DFT results

Crystal & Symmetry & Method & Result \\
\hline
Br2 Cl4 Tc1 Tl2 & No. 139 & r²SCAN+rVV10 & m$_e$* (∥ ab) 1.9 mₑ; c-axis electron effective mass 10 mₑ \\
Cr2 Ga1 Na3 S6 & No. 12 & DFT-r2SCAN & effective mass m$_n$* for electrons 5° away from the a axis 3.3 mₑ; m$_e$* along b 3.9 mₑ; electron m* at 5° relative to the a–b plane normal 5.8 mₑ \\